orthorhombic Ag2PdO2 (010) (space group Immm, no. 71), film thickness 4.6 Å by DFT (r2SCAN) -> work function 5.00 eV
monoclinic Hf2Sn2Se3S5 (space group Cm, no. 8), freestanding sheet, 2L by HSE03 (remark: doubtful) -> electron affinity 6.22 eV
cubic Mg2AuCd (110) (space group Fm-3m, no. 225), film thickness 7.1 Å by PBE+D3(BJ) (remark: doubtful: it includes the strain energy of another functional's geometry) -> surface energy 1.07 J/m²
Si3C (space group P-4m2), Sb substituting for Si (next to 4 Si), 3.33% Sb by revTPSS -> density of states within about 0.4 eV of the Fermi level 0.117 states/eV per atom
ZnGeO2 (space group Pm) by DFT (PBEsol) -> volume 14.2 Å³ per atom
monoclinic IrBr3 (space group C2/m, no. 12), freestanding sheet, 2L by HSE06@PBE -> ionization potential 6.50 eV
monoclinic TiV3O8 (space group Cm, no. 8), neutral titanium-on-vanadium antisite (6-fold site), 36-atom host supercell, chemical potentials taken from the elemental phases by DFT (PBE) -> defect formation energy -1.92 eV
tetragonal SrSi2 (space group I41/amd, no. 141) by DFT (PBE) -> density of states within about 0.4 eV of the Fermi level 0.284 states/eV per atom
rucklidgeite (PbBi2Te4) (space group R-3m, no. 166), freestanding sheet, 2L by rev-vdW-DF2 -> mean distance to the nearest neighbour 3.148 Å, height between the outermost atoms 25.47 Å, mean spacing of the layers 14.10 Å
orthorhombic ordered AlP0.5As0.5 (space group Pmc21, no. 26) by DFT (PBE) -> mean electronic relative permittivity 8.837, long-wavelength refractive index (mean over directions) 2.973
PdNiIn3 (space group P3m1), (11-20) surface, 6.7 Å film by revPBE (remark: doubtful: it includes the strain energy of another functional's geometry) -> surface energy 0.78 J/m²
cubic Cd4H5F3 (space group P-43m, no. 215) by DFT (r2SCAN) -> mean electron mass 0.34 electron masses
In3GaO6 (space group R3) by HSE06@PBE -> calculated widest gap near the Fermi level 2.623 eV, calculated gap between filled and empty levels 2.623 eV
trigonal MgSn2Br6 (space group P-31m, no. 162) by MACE-MPA-0 (machine-learned potential) -> volume 32.9 Å³ per atom
rhombohedral InGaAsSb (space group R3m, no. 160) by DFT (PBE) -> volume 29.8 Å³ per atom
CoNi3Si2 (space group P21/m), (010) surface, 3.7 Å film by DFT (LDA) -> calculated band gap 0.00 eV